Simulation summary

Calculations on a neutral B atom on Al's site in H-covered AlN(0001)-2×2 with N adatoms (1.00 nm² cell) with ωB97M-V//r²SCAN+rVV10 (remark: r2SCAN+rVV10 missed its lab check) yield a segregation energy from the fifth atomic layer to the top atomic layer (a covered site) (negative if favourable) of -0.92 eV.